Calculated properties

r2SCAN predicts that the point defect Ru_Zn in wurtzite zinc monoxide (charge +2, atom: O with 1 Ru at 1.89 Å and 3 Zn at 2.05 to 2.11 Å, 1.9 Å from the defect) has a ground-state q_Bader(O) of -1.10 e and a change in O Bader charge relative to the perfect crystal of 0.17 e.

r2SCAN predicts that the point defect Se_O in bixbyite diindium trioxide [#206] (charge 0) has a Q_O (Bader, single atom at r = 3.2 Å from the defect centre) of -1.28 e, a Q_O (Bader, single atom at r = 3.3 Å from the defect centre) of -1.29 e, a mean QTAIM charge q(O) of 2 atoms 3.4 Å from the centre of the defect of -1.29 e, a mean QTAIM charge q(O) of 2 atoms 3.6 Å from the centre of the defect of -1.28 e, a Q_O (Bader, single atom at r = 4.3 Å from the defect centre) of -1.27 e and a Q_O (Bader, single atom at r = 4.4 Å from the defect centre) of -1.28 e.

r2SCAN predicts that Cu_i–C_O in alpha-quartz silicon(IV) oxide (charge -1, atom: O with 1 Si at 1.57 Å and 1 Cu at 1.79 Å, 1.8 Å from the defect) has a ground-state q_Bader(O) of -1.45 e and a change in O Bader charge relative to the perfect crystal of 0.18 e.

r2SCAN predicts that interstitial N in monoclinic HfO2 [P21/c] (charge -1, on the O site with 3 Hf at 2.04 to 2.14 Å) has a Q_O (Bader, single atom at r = 3.1 Å from the defect centre) of -1.29 e, a Q_Hf (Bader, single atom at r = 3.1 Å from the defect centre) of 2.65 e, a Q_O (Bader, single atom at r = 3.2 Å from the defect centre) of -1.30 e, a Q_O (Bader, single atom at r = 3.3 Å from the defect centre) of -1.36 e, a Q_O (Bader, single atom at r = 3.5 Å from the defect centre) of -1.29 e and a Q_O (Bader, single atom at r = 3.6 Å from the defect centre) of -1.34 e.

r2SCAN gives Mg_Hf–C_O in hafnium zirconate (HfZrO4) [#7] (polar orthorhombic phase, Hf and Zr in alternate (001) planes, charge +2, on the O site with 2 Hf at 2.04 to 2.13 Å and 1 Zr at 2.17 Å) a Q_O (Bader, single atom at r = 1.4 Å from the defect centre) of -1.31 e, a Q_O (Bader, single atom at r = 1.6 Å from the defect centre) of -1.32 e, a Q_O (Bader, single atom at r = 2.3 Å from the defect centre) of -1.41 e, a Q_O (Bader, single atom at r = 2.6 Å from the defect centre) of -1.37 e, a Q_Hf (Bader, single atom at r = 2.9 Å from the defect centre) of 2.58 e and a Q_Zr (Bader, single atom at r = 3.1 Å from the defect centre) of 2.64 e.

r2SCAN gives the point defect Li_Ga in beta-gallium sesquioxide [#12] (charge -2, on the Ga site with 6 O at 1.94 to 2.07 Å) a mean QTAIM charge q(O) of 3 atoms 2.0 Å from the centre of the defect of -1.30 e, a Q_O (Bader, single atom at r = 2.1 Å from the defect centre) of -1.31 e, a mean QTAIM charge q(O) of 2 atoms 2.3 Å from the centre of the defect of -1.31 e, a mean QTAIM charge q(Ga) of 2 atoms 3.0 Å from the centre of the defect of 1.99 e, a net Bader charge of one gallium atom located 3.1 Å from the center of the defect, for the lower-valued of 2 kinds of site there of 1.91 e and a q_Bader(Ga) at 3.1 Å from the defect centre (mean of 2 atoms, higher-valued of 2 distinct sets there) of 2.00 e.

r²SCAN on r²SCAN+rVV10 geometries predicts that an O atom (bonded to C; one of 5 alike) of intact adsorbed Mo(CO)6 on bare CoSi2(111), ending in a Si-Co-Si trilayer (coverage 0.91 per nm²) (remark: at best metastable, as a reacted form is lower) has a Bader atomic charge q(O) in the electronic ground state of -1.13 e, an atoms-in-molecules (AIM) charge on O with the core vacancy present and its charge counted of -0.71 e, a Bader electrons gained by the adsorbate upon core-hole creation (overestimates the charge transfer) of 0.79 and a max–min spread in initial-state O 1s chemical shifts among like atoms of 0.35 eV.

r²SCAN on r²SCAN+rVV10 geometries predicts that a surface O atom (bonded to 2 Ti, and to Mo of the adsorbate; 0.2 Å above the adsorbate-free surface's top heavy atom) beside the adsorbed product of the step MoO2Cl2 → MoO2Cl* + Cl* on clean anatase TiO2(101) (coverage 0.86 per nm²) (remark: the product may have lower forms) has a Bader atomic charge q(O) in the electronic ground state of -1.09 e and an atoms-in-molecules (AIM) charge on O with the core vacancy present and its charge counted of -0.71 e.

r2SCAN predicts that H_i–H_i in zircon-type ZrSiO4 (charge 0) has a mean QTAIM charge q(O) of 2 atoms 2.1 Å from the centre of the defect of -1.49 e, a mean QTAIM charge q(O) of 2 atoms 2.2 Å from the centre of the defect of -1.48 e, a Q_Zr (Bader, single atom at r = 2.2 Å from the defect centre) of 2.74 e, a mean QTAIM charge q(O) of 2 atoms 2.5 Å from the centre of the defect of -1.48 e, a Q_Si (Bader, single atom at r = 2.5 Å from the defect centre) of 3.18 e and a mean QTAIM charge q(Zr) of 2 atoms 2.8 Å from the centre of the defect of 2.74 e.

r2SCAN predicts that the point defect S_O in indium gallium zinc oxide (InGaZnO4) [#10] (Ga and Zn ordered in rows, charge 0, on the O site with 1 Ga at 1.94 Å and 3 In at 2.21 to 2.23 Å, atom: O with 2 Ga at 1.92 to 1.93 Å and 2 Zn at 2.03 Å, 4.2 Å from the defect) has a ground-state q_Bader(O) of -1.31 e and a change in O Bader charge relative to the perfect crystal of -0.01 e.

r²SCAN on r²SCAN+rVV10 geometries gives a surface O atom (bonded to 2 Zr, and to Hf of the adsorbate; 0.3 Å below the adsorbate-free surface's top heavy atom) beside the adsorbed product of the step O-H* + HfCl4 → O-HfCl3* + HCl on hydroxylated monoclinic ZrO2(001), with 7.5 bridging OH per nm² (coverage 0.93 per nm²) (remark: the product may have lower forms) a Bader atomic charge q(O) in the electronic ground state of -1.30 e and an atoms-in-molecules (AIM) charge on O with the core vacancy present and its charge counted of -0.80 e.

r²SCAN on r²SCAN+rVV10 geometries predicts that an O atom (in ClMoO2; bonded to Mo; accepting an H bond from N) of the adsorbed product of the step N-H* + MoO2Cl2 → N-MoO2Cl* + HCl on GaN(10-10) surface with every topmost Ga capped by one NH2 and every topmost N by one H (coverage 1.01 per nm²) (remark: the product may have lower forms) has a Bader atomic charge q(O) in the electronic ground state of -0.94 e, an atoms-in-molecules (AIM) charge on O with the core vacancy present and its charge counted of -0.62 e and a Bader electrons gained by the adsorbate upon core-hole creation (overestimates the charge transfer) of 0.39.

r²SCAN on r²SCAN+rVV10 geometries gives a surface O atom (bonded to 3 Al, and to Zr of the adsorbate; level with the adsorbate-free surface's top heavy atom) beside intact adsorbed ZrCp(NMe2)3 on clean α-Al2O3(0001) (coverage 0.73 per nm²) (remark: partly dissociated, with a bond stretched by over 18%; at best metastable, as a reacted form is lower) a Bader atomic charge q(O) in the electronic ground state of -1.56 e and an atoms-in-molecules (AIM) charge on O with the core vacancy present and its charge counted of -0.93 e.

r2SCAN predicts that an O atom (bonded to 1 Al at 1.82 Å and 3 W at 2.19 to 2.28 Å; 1.5 Å outside the electrode's outer plane) in a stack of Al2O3 (amorphous) between the (110) faces of two tungsten electrodes (remark: one small model of the interface; the stack has a lower, rebuilt form) has a net atomic charge of O from Bader analysis of the ground state of -1.45 e.

r2SCAN predicts that a single O atom inserted into amorphous Ta50N32O18 (in one cell, at the highest saddle of the easiest endless path, with nearby atoms Ta 1.94, Ta 2.01, Ta 2.10 Å away) (remark: a learned potential made the glass) has a net Bader charge of the oxygen atom of -1.29 e, an est. partial vol. of O of 12.0 Å3 and a max. host atom displacement (Ta moves most) of 0.74 Å.

r2SCAN predicts that an O atom (bonded to 1 Al at 1.83 Å and 4 Mo at 2.21 to 2.54 Å; 1.2 Å outside the electrode's outer plane) in a stack of sandwich of non-crystalline Al2O3 between molybdenum (110) slabs enriched in oxygen by 6.2 atoms per nm² (remark: one small model of the interface; the stack has a lower, rebuilt form) has a net atomic charge of O from Bader analysis of the ground state of -1.41 e.

r2SCAN gives O substituting for As at the (111) coherent twin boundary in indium monoarsenide (InAs) [#216] (a rotation twin, charge +1) a Q_Bader(O), site nearest the fault plane of -1.26 e, a nearest-neighbour distance of O at the site closest to the fault plane of 2.2 Å, a Bader charge of O far from the fault of -1.26 e and a nearest-neighbor distance of O far from the fault of 2.205 Å.

r²SCAN on r²SCAN+rVV10 geometries predicts that a surface O atom (bonded to H and 3 La; 0.2 Å below the adsorbate-free surface's top heavy atom) beside the adsorbed product of the step O-H* + MoO2Cl2 → O-MoO2Cl* + HCl on hydroxylated (0001) slab of hexagonal La2O3 (OH coverage: 10.0 nm⁻²) (coverage 0.83 per nm²) (remark: one of several forms of this termination; the surface is metastable, as it has a lower form; the product may have lower forms; a little less sure, as it converged slowly) has an atoms-in-molecules (AIM) charge on O with the core vacancy present and its charge counted of -0.86 e.

r²SCAN on r²SCAN+rVV10 geometries gives an O atom (bonded to H and C, and to Al of the surface) of intact adsorbed iPrOH on NiAl(110) (clean surface) (coverage 1.08 per nm²) a Bader atomic charge q(O) in the electronic ground state of -1.31 e, an atoms-in-molecules (AIM) charge on O with the core vacancy present and its charge counted of -0.94 e and a Bader electrons gained by the adsorbate upon core-hole creation (overestimates the charge transfer) of 0.38.

r²SCAN on r²SCAN+rVV10 geometries gives an O atom (bonded to O and 3 Mg of the surface) of adsorbed atomic O on fluorinated MgO(111), with 13.1 bridging F per nm² (coverage 1.09 per nm²) (remark: a bond of the surface opens) a Bader atomic charge q(O) in the electronic ground state of -0.84 e, an atoms-in-molecules (AIM) charge on O with the core vacancy present and its charge counted of -0.47 e and a Bader electrons gained by the adsorbate upon core-hole creation (overestimates the charge transfer) of 0.63.

r²SCAN on r²SCAN+rVV10 geometries gives an O atom (bonded to C, and to Ru of the surface) of intact adsorbed acetone on Ru(0001), with a quarter layer of O in hcp hollows (2×2) (coverage 0.99 per nm²) a Bader atomic charge q(O) in the electronic ground state of -1.17 e, an atoms-in-molecules (AIM) charge on O with the core vacancy present and its charge counted of -0.75 e and a Bader electrons gained by the adsorbate upon core-hole creation (overestimates the charge transfer) of 0.74.

r2SCAN predicts that V_O–Al_Ge in argutite (germanium(IV) oxide) (charge +1) has a Q_O (Bader, single atom at r = 1.8 Å from the defect centre) of -1.38 e, a mean QTAIM charge q(O) of 2 atoms 2.0 Å from the centre of the defect of -1.38 e, a Q_O (Bader, single atom at r = 2.2 Å from the defect centre) of -1.39 e, a Q_Ge (Bader, single atom at r = 2.5 Å from the defect centre) of 2.50 e, a Q_O (Bader, single atom at r = 2.8 Å from the defect centre) of -1.41 e and a mean QTAIM charge q(O) of 4 atoms 2.9 Å from the centre of the defect of -1.27 e.

r2SCAN predicts that an extra O atom in amorphous Ta2N (in one cell, at the highest saddle of the easiest endless path, with nearby atoms Ta 1.95, Ta 2.00, Ta 2.00 Å away) (remark: a learned potential made the glass) has a net Bader charge of the oxygen atom of -1.23 e, an est. partial vol. of O of 6.5 Å3 and a max. host atom displacement (N moves most) of 0.38 Å.